InZnSiN₃ (Cc) / GGA-PBEsol / electron band mass: 0.23 m_e
Mg₃BeO₄ (Cm) / r²SCAN / electron band mass: 0.39 m_e